Relaxed structures from a DFT study of these cases:
- tetrakis(dimethylamido)hafnium adsorbed on a full inhibitor layer of p-toluidine (bound by toluidine + OH* → C7H8N* + H2O; 4.2 per nm²) on amorphous HfO2 with 6.7 OH per nm²
- the reaction Hf(NMe2)4 → HfC8H24N4(H)* (in which the surface's O-H bond parts, with what it took from the surface in brackets; Hf(NMe2)4 = tetrakis(dimethylamido)hafnium) at a full inhibitor layer of p-toluidine (bound by toluidine + OH* → C7H8N* + H2O; 4.2 per nm²) on amorphous HfO2 with 6.7 OH per nm²
- the reaction [C7H7N]H* + Hf(NMe2)4 → [C7H7N]Hf(NMe2)3* + HNMe2 (Hf(NMe2)4 = tetrakis(dimethylamido)hafnium) at a full inhibitor layer of p-toluidine (bound by toluidine + OH* → C7H8N* + H2O; 4.2 per nm²) on amorphous HfO2 with 6.7 OH per nm²
- the reaction O-H* + Hf(NMe2)4 → O-Hf(NMe2)3* + HNMe2 (Hf(NMe2)4 = tetrakis(dimethylamido)hafnium) at a full inhibitor layer of p-toluidine (bound by toluidine + OH* → C7H8N* + H2O; 4.2 per nm²) on amorphous HfO2 with 6.7 OH per nm²
- tetrakis(dimethylamido)hafnium adsorbed on a full inhibitor layer of p-toluidine (bound by toluidine + OH* → C7H8N* + H2O; 4.2 per nm²), less one molecule per cell, on amorphous HfO2 with 6.7 OH per nm²
- the reaction Hf(NMe2)4 → HfC8H24N4(H)* (in which the surface's O-H bond parts, with what it took from the surface in brackets; Hf(NMe2)4 = tetrakis(dimethylamido)hafnium) at a full inhibitor layer of p-toluidine (bound by toluidine + OH* → C7H8N* + H2O; 4.2 per nm²), less one molecule per cell, on amorphous HfO2 with 6.7 OH per nm²
- the reaction [C7H7N]H* + Hf(NMe2)4 → [C7H7N]Hf(NMe2)3* + HNMe2 (Hf(NMe2)4 = tetrakis(dimethylamido)hafnium) at a full inhibitor layer of p-toluidine (bound by toluidine + OH* → C7H8N* + H2O; 4.2 per nm²), less one molecule per cell, on amorphous HfO2 with 6.7 OH per nm²
- the reaction O-H* + Hf(NMe2)4 → O-Hf(NMe2)3* + HNMe2 (Hf(NMe2)4 = tetrakis(dimethylamido)hafnium) at a full inhibitor layer of p-toluidine (bound by toluidine + OH* → C7H8N* + H2O; 4.2 per nm²), less one molecule per cell, on amorphous HfO2 with 6.7 OH per nm²

They can include metastable forms and reference structures, such as a clean host or a free molecule. Learned potentials proposed many of the starting structures, and made any amorphous part.

A slab (C34H59Hf29N7O59), relaxed in r2SCAN+rVV10 with the first 49 atoms held:
188
Lattice="11.0452 0 0 -0.3012 10.8186 0 0 0 35" pbc="T T F"
H 3.936 6.808 6
O 4.147 7.473 6.655
H 0.503 1.544 7.021
H 2.618 3.776 7.005
O 1.034 0.885 7.479
O 1.971 3.436 7.627
H 6.892 8.544 7.691
O 1.544 9.102 7.869
O 9.528 8.735 8.066
Hf 3.057 7.979 8.209
H 4.377 10.627 8.22
O 2.018 6.307 8.3
O 4.565 9.685 8.311
O 6.901 8.257 8.61
Hf -0.088 9.996 8.559
O 10.165 4.413 8.75
Hf 2.333 1.742 8.914
O 4.261 1.958 8.916
Hf 1.026 4.792 8.981
H 6.879 6.044 8.958
O 9.872 0.572 9.287
O 6.962 5.309 9.578
O 7.571 2.533 9.751
Hf 8.725 8.243 9.782
O 1.72 0.124 9.932
Hf 5.617 9.168 10.042
O 1.548 3.061 10.13
Hf 8.717 4.309 10.109
O 3.958 7.954 10.117
Hf 5.618 2.347 10.356
O 9.403 6.454 10.389
O 10.53 9.066 10.431
O 5.564 0.263 10.567
Hf 8.797 1.012 10.78
O 7.66 9.826 10.836
O 0.983 5.385 10.872
O 5.046 4.194 10.951
O 6.887 7.56 10.973
O 9.74 2.813 11.216
Hf 6.206 5.764 11.69
O 1.466 8.172 11.661
Hf 0.733 10.249 11.7
Hf -0.152 6.857 11.828
Hf 0.517 3.438 11.92
O 7.726 4.499 11.956
O 4.279 2.079 12.061
O 6.846 1.814 12.203
Hf 3.387 7.977 12.179
O 5.192 9.052 12.168
O 9.982 0.176 12.234
O 1.008 1.485 12.343
O 4.159 6.104 12.337
O 10.276 5.022 12.557
O 2.813 10.159 12.556
Hf 5.153 0.302 12.655
Hf 4.017 4.001 12.733
O 9.392 8.099 12.793
Hf 7.367 8.667 12.772
O 2.093 3.897 13.205
O 6.717 6.846 13.468
O 6.681 10.444 13.516
Hf 7.407 3.115 13.643
O 5.697 4.233 13.697
O 0.455 9.9 13.715
O 0.411 6.845 13.87
Hf 10.776 1.066 13.967
O -0.073 3.137 14.213
O 3.061 8.087 14.244
O 8.832 1.739 14.254
O 4.37 0.306 14.521
Hf 10.227 5.109 14.528
Hf 2.267 10.089 14.73
O 8.261 4.667 14.823
Hf 10.166 8.589 14.753
O 7.894 8.696 14.884
O 1.542 1.203 15.11
O 6.521 1.865 15.122
H 5.618 5.018 15.129
Hf 7.907 0.137 15.155
Hf 1.837 3.304 15.217
O 3.204 5.117 15.218
Hf 1.959 6.779 15.341
O 9.601 10.515 15.274
Hf 7.487 6.596 15.38
O 3.816 2.813 15.549
O 9.487 6.771 15.496
O 0.739 5.063 15.766
O 0.979 8.586 15.815
O 5.782 5.423 16.041
Hf 4.961 1.293 16.235
O 3.211 10.437 16.641
O 6.26 10.747 16.72
Hf 4.141 4.464 16.975
N 2.966 6.725 17.323
H 3.794 7.324 17.296
H 9.992 7.784 17.322
N 7.334 7.229 17.405
H 10.382 1.592 17.463
N 2.075 3.675 17.489
H 2.848 10.081 17.458
H 6.436 10.14 17.462
H 1.55 4.537 17.594
H -0.156 10.024 17.622
H 1.98 1.001 17.701
C 9.362 8.553 17.738
O 5.083 2.731 17.758
H 0.435 5.99 17.843
H 6.417 7.112 17.825
H 7.457 4.558 18.028
C 8.01 8.265 18.015
C 9.885 9.813 17.972
H 8.787 2.01 18.132
C 9.714 1.462 18.318
C 2.183 7.125 18.428
C 9.401 0.01 18.514
H 9.118 4.126 18.452
C 1.786 1.514 18.636
C 1.772 2.905 18.639
C 0.886 6.624 18.6
H 4.1 0.652 18.732
C 8.159 4.48 18.866
C 7.373 9.162 18.892
H 4.891 10.101 19.038
C 7.904 10.433 19.108
H 10.198 1.932 19.173
H 8.326 5.499 19.243
N 4.363 4.763 19.271
H 3.658 8.413 19.297
H 6.407 8.894 19.303
C 2.65 8.026 19.387
C 4.645 0.115 19.505
H 3.457 4.324 19.473
H 7.599 0.357 19.613
H 6.439 6.439 19.605
C 0.148 6.925 19.733
H 1.138 10.537 19.737
C 1.46 0.801 19.78
C 1.393 3.55 19.824
H 1.312 4.629 19.834
H 10.203 6.494 19.844
Hf 5.707 3.026 19.855
N 7.65 3.599 19.894
N 5.486 1.011 20.238
H 3.577 10.487 20.154
C 4.534 5.73 20.297
C 5.667 6.538 20.357
C 1.894 8.332 20.511
H 9.547 3.005 20.607
C 0.643 7.762 20.729
C 1.116 1.439 20.972
C 1.081 2.829 20.965
C 8.601 3.422 20.967
H 6.268 10.297 21.226
H 2.738 5.191 21.349
H 2.32 8.989 21.262
C 5.956 0.363 21.445
H 8.841 4.385 21.448
C 3.614 5.827 21.351
C 5.857 7.423 21.42
H 6.766 8.016 21.447
H 8.205 2.757 21.736
H 10.007 8.629 21.755
H 3.702 1.95 21.924
N 5.323 3.29 21.874
H 0.791 3.363 21.866
H 10.929 0.039 22.04
C -0.16 8.013 21.97
H 5.112 0.013 22.057
H 6.55 1.049 22.051
C 0.761 0.667 22.206
H 6.761 4.777 22.279
C 3.811 6.705 22.395
H 10.521 7.074 22.393
H 1.577 0.006 22.512
C 4.938 7.531 22.456
C 4.235 2.646 22.575
H 0.428 8.523 22.733
C 6.037 4.148 22.795
H 3.504 3.383 22.948
H 0.546 1.337 23.039
H 3.073 6.751 23.192
H 5.352 4.812 23.34
H 4.594 2.087 23.455
H 5.996 9.112 23.465
H 6.575 3.553 23.553
C 5.168 8.425 23.638
H 4.279 9.017 23.872
H 5.404 7.838 24.53

A slab (C36H66Hf29N8O59), relaxed in r2SCAN+rVV10 with the first 49 atoms held:
198
Lattice="11.0452 0 0 -0.3012 10.8186 0 0 0 35" pbc="T T F"
H 3.936 6.808 6
O 4.147 7.473 6.655
H 0.503 1.544 7.021
H 2.618 3.776 7.005
O 1.034 0.885 7.479
O 1.971 3.436 7.627
H 6.892 8.544 7.691
O 1.544 9.102 7.869
O 9.528 8.735 8.066
Hf 3.057 7.979 8.209
H 4.377 10.627 8.22
O 2.018 6.307 8.3
O 4.565 9.685 8.311
O 6.901 8.257 8.61
Hf -0.088 9.996 8.559
O 10.165 4.413 8.75
Hf 2.333 1.742 8.914
O 4.261 1.958 8.916
Hf 1.026 4.792 8.981
H 6.879 6.044 8.958
O 9.872 0.572 9.287
O 6.962 5.309 9.578
O 7.571 2.533 9.751
Hf 8.725 8.243 9.782
O 1.72 0.124 9.932
Hf 5.617 9.168 10.042
O 1.548 3.061 10.13
Hf 8.717 4.309 10.109
O 3.958 7.954 10.117
Hf 5.618 2.347 10.356
O 9.403 6.454 10.389
O 10.53 9.066 10.431
O 5.564 0.263 10.567
Hf 8.797 1.012 10.78
O 7.66 9.826 10.836
O 0.983 5.385 10.872
O 5.046 4.194 10.951
O 6.887 7.56 10.973
O 9.74 2.813 11.216
Hf 6.206 5.764 11.69
O 1.466 8.172 11.661
Hf 0.733 10.249 11.7
Hf -0.152 6.857 11.828
Hf 0.517 3.438 11.92
O 7.726 4.499 11.956
O 4.279 2.079 12.061
O 6.846 1.814 12.203
Hf 3.387 7.977 12.179
O 5.192 9.052 12.168
O 9.978 0.178 12.256
O 1.008 1.5 12.355
O 4.182 6.128 12.357
Hf 5.157 0.297 12.642
O 10.279 5.042 12.59
O 2.782 10.18 12.552
Hf 7.386 8.689 12.745
Hf 4.036 3.944 12.816
O 9.41 8.11 12.799
O 2.065 4.047 13.141
O 6.769 6.889 13.476
O 6.72 10.466 13.468
Hf 7.465 3.161 13.592
O 5.794 4.331 13.617
O 0.45 9.92 13.731
O 0.393 6.877 13.915
Hf 10.786 1.074 13.983
O -0.051 3.167 14.213
O 8.868 1.766 14.261
O 3.005 8.091 14.266
O 4.478 0.024 14.527
Hf 10.23 5.162 14.571
Hf 10.166 8.629 14.748
O 3.834 2.757 14.8
O 8.281 4.73 14.847
Hf 2.266 10.088 14.759
H 5.685 5.1 14.937
O 7.929 8.768 14.868
O 6.554 1.898 15.028
Hf 7.898 0.174 15.122
O 1.551 1.227 15.084
Hf 1.88 3.321 15.089
O 3.182 5.186 15.217
Hf 7.488 6.708 15.392
Hf 1.901 6.804 15.396
O 9.614 10.549 15.393
O 9.501 6.855 15.612
O 0.726 5.079 15.831
O 5.796 5.529 15.854
O 0.964 8.632 15.867
Hf 4.87 1.456 15.986
O 6.546 0.006 16.712
O 3.105 10.768 16.698
Hf 4.224 4.672 16.942
H 3.773 7.457 17.016
H 6.124 9.923 17.046
H 0.488 1.572 17.221
N 2.258 3.597 17.341
N 6.978 7.508 17.335
H 2.763 0.121 17.397
O 4.925 2.877 17.355
H 7.128 4.137 17.375
H 1.501 4.284 17.354
N 3.065 6.797 17.359
H 6.043 7.202 17.595
H 9.647 7.795 17.717
C 0.98 1.669 18.183
H 9.356 3.62 18.208
C 1.976 2.641 18.357
C 7.348 4.312 18.42
C 7.635 7.857 18.5
C 9.038 7.945 18.6
H 3.741 9.107 18.551
C 2.78 7.186 18.675
N 5.154 5.312 18.776
H 5.877 0.594 18.858
C 8.618 4.023 18.898
H 10.915 0.05 19.041
H 8.29 0.777 18.998
C 0.633 0.806 19.211
H 1.688 5.395 19.164
C 3.259 8.392 19.214
C 6.358 4.89 19.257
H 4.669 5.89 19.455
C 2.097 6.324 19.544
C 2.621 2.695 19.593
H 6.947 2.52 19.661
H 3.403 3.436 19.727
H 5.827 8.05 19.66
C 6.912 8.069 19.696
C 9.664 8.084 19.832
C 5.755 0.903 19.897
H 0.003 3.709 19.934
H 10.751 8.074 19.862
H 4.838 1.483 19.984
C 8.174 0.967 20.069
C 8.987 4.25 20.227
N 6.918 1.724 20.312
H 9.035 1.535 20.421
H 5.701 0.021 20.532
C 1.248 0.894 20.461
C 2.253 1.844 20.629
C 6.724 5.082 20.609
C 3.149 8.666 20.57
H 7.824 10.816 20.568
C 10.367 3.986 20.738
C 2.009 6.604 20.9
C 7.552 8.181 20.918
C 8.943 8.157 21.027
H 3.541 9.606 20.95
C 8.009 4.787 21.066
H 10.762 4.876 21.234
H 6.047 5.624 21.255
H 0.887 9.782 21.377
H 10.381 3.175 21.475
H 4.142 4.4 21.533
C 2.555 7.761 21.453
H 2.75 1.929 21.592
H 1.529 5.884 21.554
H 10.486 10.731 21.627
C 0.528 10.795 21.565
H 6.949 8.228 21.821
H 8.288 5.093 22.07
H 10.695 8.014 22.265
Hf 6.7 2.671 22.395
C 9.615 8.124 22.371
H 1.215 0.304 22.533
H 5.43 9.785 22.545
H 7.024 10.523 22.538
C 4.2 4.588 22.607
H 4.219 5.678 22.748
C 2.511 8.015 22.934
H 9.067 0.729 23.006
H 9.257 7.279 22.97
H 9.43 9.027 22.963
H 3.793 0.227 23.144
N 5.753 1.008 23.089
H 3.264 4.221 23.058
C 6.067 10.517 23.063
N 5.353 3.946 23.193
H 1.856 8.854 23.19
H 3.502 8.259 23.327
H 10.361 1.832 23.457
N 8.434 2.687 23.455
H 2.145 7.137 23.469
C 4.444 0.916 23.702
C 9.317 1.56 23.667
H 3.959 1.891 23.732
H 9.842 4.188 23.935
H 6.249 10.129 24.078
H 8.151 4.655 24.165
C 8.853 3.822 24.252
C 5.398 4.126 24.632
H 4.508 0.529 24.731
H 9.272 1.191 24.703
H 5.532 5.183 24.904
H 6.222 3.557 25.074
H 4.471 3.776 25.109
H 8.922 3.563 25.319

A slab (C36H66Hf29N8O59), relaxed in r2SCAN+rVV10 with the first 49 atoms held:
198
Lattice="11.0452 0 0 -0.3012 10.8186 0 0 0 35" pbc="T T F"
H 3.936 6.808 6
O 4.147 7.473 6.655
H 0.503 1.544 7.021
H 2.618 3.776 7.005
O 1.034 0.885 7.479
O 1.971 3.436 7.627
H 6.892 8.544 7.691
O 1.544 9.102 7.869
O 9.528 8.735 8.066
Hf 3.057 7.979 8.209
H 4.377 10.627 8.22
O 2.018 6.307 8.3
O 4.565 9.685 8.311
O 6.901 8.257 8.61
Hf -0.088 9.996 8.559
O 10.165 4.413 8.75
Hf 2.333 1.742 8.914
O 4.261 1.958 8.916
Hf 1.026 4.792 8.981
H 6.879 6.044 8.958
O 9.872 0.572 9.287
O 6.962 5.309 9.578
O 7.571 2.533 9.751
Hf 8.725 8.243 9.782
O 1.72 0.124 9.932
Hf 5.617 9.168 10.042
O 1.548 3.061 10.13
Hf 8.717 4.309 10.109
O 3.958 7.954 10.117
Hf 5.618 2.347 10.356
O 9.403 6.454 10.389
O 10.53 9.066 10.431
O 5.564 0.263 10.567
Hf 8.797 1.012 10.78
O 7.66 9.826 10.836
O 0.983 5.385 10.872
O 5.046 4.194 10.951
O 6.887 7.56 10.973
O 9.74 2.813 11.216
Hf 6.206 5.764 11.69
O 1.466 8.172 11.661
Hf 0.733 10.249 11.7
Hf -0.152 6.857 11.828
Hf 0.517 3.438 11.92
O 7.726 4.499 11.956
O 4.279 2.079 12.061
O 6.846 1.814 12.203
Hf 3.387 7.977 12.179
O 5.192 9.052 12.168
O 9.978 0.179 12.256
O 1.009 1.5 12.356
O 4.183 6.129 12.357
Hf 5.158 0.298 12.642
O 10.279 5.042 12.591
O 2.782 10.18 12.552
Hf 7.387 8.689 12.745
Hf 4.036 3.943 12.817
O 9.411 8.11 12.799
O 2.065 4.049 13.14
O 6.771 6.889 13.476
O 6.721 10.466 13.467
Hf 7.465 3.162 13.592
O 5.794 4.332 13.618
O 0.45 9.92 13.731
O 0.394 6.877 13.915
Hf 10.787 1.074 13.984
O -0.051 3.168 14.213
O 8.868 1.767 14.262
O 3.006 8.092 14.266
O 4.479 0.022 14.527
Hf 10.232 5.162 14.571
Hf 10.167 8.63 14.749
O 3.832 2.754 14.794
O 8.282 4.729 14.848
Hf 2.267 10.088 14.758
H 5.683 5.105 14.935
O 7.931 8.768 14.867
O 6.554 1.898 15.025
Hf 7.898 0.174 15.122
O 1.549 1.227 15.086
Hf 1.88 3.32 15.09
O 3.183 5.186 15.218
Hf 7.49 6.708 15.393
Hf 1.902 6.804 15.396
O 9.614 10.549 15.394
O 9.503 6.855 15.612
O 0.727 5.079 15.832
O 5.795 5.535 15.852
O 0.964 8.632 15.868
Hf 4.869 1.458 15.985
O 6.545 0.009 16.711
O 3.105 10.771 16.696
Hf 4.226 4.678 16.942
H 3.777 7.461 17.004
H 6.123 9.929 17.053
H 0.51 1.549 17.238
O 4.926 2.883 17.348
N 2.26 3.594 17.341
N 6.988 7.507 17.336
H 2.762 0.126 17.394
H 7.124 4.13 17.363
H 1.499 4.276 17.364
N 3.072 6.802 17.355
H 6.05 7.21 17.596
H 9.66 7.775 17.724
C 1.006 1.655 18.197
H 9.363 3.626 18.177
C 1.994 2.637 18.361
C 7.356 4.319 18.403
C 7.645 7.862 18.5
H 3.72 9.136 18.518
C 9.049 7.937 18.603
C 2.793 7.201 18.67
N 5.164 5.318 18.774
H 5.959 0.624 18.869
C 8.632 4.037 18.87
H 8.377 0.836 19.027
H 10.955 0.036 19.074
C 0.668 0.798 19.235
C 6.374 4.902 19.245
H 1.732 5.398 19.185
C 3.257 8.42 19.192
H 4.685 5.9 19.453
C 2.65 2.698 19.591
C 2.13 6.337 19.553
H 7.016 2.555 19.684
H 3.431 3.442 19.715
H 5.835 8.078 19.651
C 6.92 8.089 19.692
C 9.672 8.083 19.836
C 5.821 0.94 19.904
H -0.016 3.572 19.925
H 10.759 8.066 19.87
H 4.907 1.528 19.971
C 8.24 1.003 20.1
C 9.013 4.274 20.194
N 6.981 1.758 20.334
H 5.748 0.064 20.544
C 1.287 0.901 20.482
H 9.095 1.563 20.48
C 3.153 8.707 20.546
H 8.181 0.024 20.578
C 2.291 1.854 20.636
C 6.754 5.107 20.592
C 10.403 4.033 20.688
C 2.05 6.63 20.908
C 7.557 8.209 20.915
H 3.531 9.658 20.913
C 8.043 4.817 21.038
H 10.864 4.98 20.981
C 8.948 8.175 21.028
H 6.081 5.65 21.241
C 2.582 7.801 21.444
H 0.822 9.788 21.391
H 4.183 4.379 21.511
C 0.862 0.008 21.603
H 2.796 1.945 21.594
H 10.408 3.381 21.568
H 1.586 5.91 21.575
H 10.823 0.035 21.731
H 6.952 8.27 21.815
H 8.333 5.13 22.037
H 10.687 7.993 22.281
Hf 6.745 2.727 22.407
C 9.613 8.161 22.376
H 1.328 0.296 22.547
H 7.035 10.567 22.485
C 4.232 4.606 22.578
H 5.435 9.843 22.561
H 4.23 5.701 22.676
C 2.563 8.063 22.923
H 9.474 9.097 22.93
H 3.302 4.238 23.038
H 9.208 7.362 23.006
H 9.049 0.762 23.14
N 5.802 1.065 23.108
C 6.102 10.568 23.052
H 3.837 0.301 23.223
N 5.396 4.008 23.191
H 2.064 9.004 23.167
H 3.577 8.129 23.33
H 10.373 1.852 23.542
N 8.468 2.757 23.484
H 2.045 7.263 23.455
C 4.514 0.98 23.766
C 9.32 1.619 23.758
H 4.039 1.959 23.821
H 9.892 4.253 23.942
H 8.204 4.752 24.12
H 6.325 10.176 24.057
C 8.891 3.912 24.249
C 5.435 4.25 24.621
H 4.61 0.582 24.788
H 9.26 1.304 24.811
H 5.551 5.32 24.849
H 6.265 3.713 25.089
H 4.51 3.909 25.109
H 8.934 3.688 25.326

A slab (C34H59Hf29N7O59), relaxed in r2SCAN+rVV10 with the first 49 atoms held:
188
Lattice="11.0452 0 0 -0.3012 10.8186 0 0 0 35" pbc="T T F"
H 3.936 6.808 6
O 4.147 7.473 6.655
H 0.503 1.544 7.021
H 2.618 3.776 7.005
O 1.034 0.885 7.479
O 1.971 3.436 7.627
H 6.892 8.544 7.691
O 1.544 9.102 7.869
O 9.528 8.735 8.066
Hf 3.057 7.979 8.209
H 4.377 10.627 8.22
O 2.018 6.307 8.3
O 4.565 9.685 8.311
O 6.901 8.257 8.61
Hf -0.088 9.996 8.559
O 10.165 4.413 8.75
Hf 2.333 1.742 8.914
O 4.261 1.958 8.916
Hf 1.026 4.792 8.981
H 6.879 6.044 8.958
O 9.872 0.572 9.287
O 6.962 5.309 9.578
O 7.571 2.533 9.751
Hf 8.725 8.243 9.782
O 1.72 0.124 9.932
Hf 5.617 9.168 10.042
O 1.548 3.061 10.13
Hf 8.717 4.309 10.109
O 3.958 7.954 10.117
Hf 5.618 2.347 10.356
O 9.403 6.454 10.389
O 10.53 9.066 10.431
O 5.564 0.263 10.567
Hf 8.797 1.012 10.78
O 7.66 9.826 10.836
O 0.983 5.385 10.872
O 5.046 4.194 10.951
O 6.887 7.56 10.973
O 9.74 2.813 11.216
Hf 6.206 5.764 11.69
O 1.466 8.172 11.661
Hf 0.733 10.249 11.7
Hf -0.152 6.857 11.828
Hf 0.517 3.438 11.92
O 7.726 4.499 11.956
O 4.279 2.079 12.061
O 6.846 1.814 12.203
Hf 3.387 7.977 12.179
O 5.192 9.052 12.168
O 9.965 0.173 12.257
O 0.992 1.486 12.343
O 4.173 6.11 12.335
O 2.796 10.157 12.536
Hf 5.161 0.298 12.632
O 10.288 5.033 12.584
Hf 4.025 3.994 12.749
O 9.399 8.093 12.789
Hf 7.383 8.684 12.754
O 2.088 3.934 13.164
O 6.736 6.876 13.478
O 6.697 10.458 13.491
Hf 7.443 3.133 13.637
O 5.746 4.251 13.628
O 0.443 9.908 13.717
O 0.382 6.875 13.905
Hf 10.788 1.07 13.986
O 8.854 1.741 14.245
O -0.062 3.159 14.231
O 3.04 8.088 14.243
O 4.393 0.204 14.495
Hf 10.225 5.154 14.563
Hf 10.179 8.591 14.75
Hf 2.255 10.063 14.726
O 8.269 4.709 14.822
O 7.939 8.745 14.854
H 5.644 5.034 14.974
Hf 7.921 0.136 15.136
O 1.584 1.221 15.058
O 6.58 1.881 15.19
Hf 1.87 3.337 15.165
O 3.209 5.155 15.165
O 3.894 2.824 15.338
Hf 7.458 6.679 15.395
Hf 1.963 6.772 15.377
O 9.633 10.525 15.385
O 9.474 6.83 15.629
O 0.745 5.083 15.786
O 0.974 8.613 15.833
O 5.798 5.406 15.896
Hf 4.913 1.265 16.136
O 3.172 10.482 16.646
O 6.193 10.574 16.596
Hf 4.225 4.435 16.946
H 6.103 9.639 16.856
H 1.374 1.02 17.173
N 6.807 7.549 17.237
N 2.117 3.613 17.398
N 2.925 6.665 17.371
H 3.795 7.201 17.376
H 7.729 4.56 17.535
H 5.982 7.001 17.471
H 2.667 10.358 17.455
H 1.599 4.467 17.593
O 4.731 2.482 17.785
H 9.195 8.85 17.809
H 0.284 6.339 17.852
H 7.542 2.021 17.953
C 1.423 1.377 18.194
C 1.786 2.707 18.432
C 7.267 8.082 18.437
H 5.374 0.162 18.502
C 7.734 4.74 18.606
C 2.239 6.943 18.567
C 8.503 8.716 18.636
N 5.263 4.892 18.652
C 0.868 6.678 18.704
H 7.826 0.471 18.777
H 9.805 4.264 18.824
C 7.869 1.562 18.892
H 8.925 1.838 19.041
H 0.523 10.318 19.025
C 1.088 0.531 19.247
C 8.891 4.55 19.339
C 6.504 5.028 19.254
H 4.072 9.766 19.324
H 5.532 7.4 19.442
C 4.703 10.648 19.463
H 3.932 7.742 19.597
C 6.455 7.943 19.57
H 3.365 1.002 19.699
C 2.891 7.48 19.682
Hf 5.279 2.99 19.767
C 1.771 3.16 19.752
H 2.005 4.2 19.943
C 0.234 6.846 19.928
C 8.89 9.119 19.915
N 7.053 2.024 19.996
H 10.22 6.637 19.996
H 9.867 9.569 20.035
H 5.568 10.37 20.057
N 4.272 0.897 20.156
C 1.08 0.987 20.568
C 6.576 5.277 20.646
C 8.897 4.633 20.741
C 1.43 2.314 20.791
H 3.492 5.259 20.778
C 6.842 8.348 20.827
C 2.257 7.623 20.904
C 8.086 8.93 21.043
H 5.7 5.665 21.139
C 0.924 7.259 21.068
H -0.037 4.644 21.188
C 7.556 1.534 21.258
H 8.656 1.557 21.269
C 7.74 5.068 21.366
C 3.999 0.429 21.525
H 7.267 0.49 21.45
H 10.187 3.136 21.537
H 0.497 9.879 21.475
H 3.132 10.311 21.498
N 4.434 3.568 21.596
C 10.075 4.223 21.561
C 0.684 0.117 21.718
C 3.634 4.76 21.734
H 6.182 8.16 21.671
H 1.446 2.692 21.808
H 2.828 7.978 21.758
H 4.948 0.245 22.028
H 10.685 0.291 21.984
H 3.437 1.179 22.069
H 7.22 2.154 22.091
H 2.64 4.558 22.172
H 7.738 5.226 22.441
H 4.116 5.493 22.407
H 10.255 7.112 22.357
C 0.29 7.238 22.427
C 8.495 9.279 22.446
H 1.281 0.333 22.607
H 9.946 4.52 22.604
H 9.569 9.214 22.587
H 8.192 10.291 22.732
H 5.391 2.2 22.898
C 4.826 3.129 22.916
H 0.682 6.4 23.015
H 0.502 8.147 22.996
H 8.027 8.593 23.155
H 5.454 3.888 23.415
H 3.952 2.966 23.57
